Calculated properties

When K4IClBr2 (space group I-4) (+1.5% biaxial strain in the (001) plane) is calculated with PBEsol, the theoretical band-gap energy is 3.97 eV.